With optB88-vdW, we obtain for a Sb dopant on a Fe site (SbFe) in BaLa2FeS5 in I4/mcm, tetragonal (1/4 substitution) a net spin moment of the cell of 11 μB and a largest spin moment on one atom of 3.086 μB. With HSE06, we obtain for a free-standing 2D crystal of InPbClI2 in Cmcm, orthorhombic (1 monolayer) a computed band gap of 2.87 eV. With HSE12, we obtain for a (100)-oriented surface of AgCl in P4_2/mnm, tetragonal (thickness t = 3.5 Å) (remark: doubtful: it includes the strain energy of another functional's geometry) a surface energy of 0.07 J/m2. With HSE06, we obtain for Ti4Cu2O in Fd-3m a density of states within about 0.4 eV of the Fermi level of 0.336 states/eV per atom, a spin polarisation near the Fermi level of -11.07 % and a largest spin moment on one atom of 0.489 μB.